wurtzite GaN (space group P63mc), Na on Ga's site, charge -1, spin 1/2, about Cs symmetry; DD-PBE0 on HSE06 geometries; total spin population on the Ga atoms -0.02 electrons; total spin population on the N atoms 0.99 electrons; total spin population on the Na atoms 0.02 electrons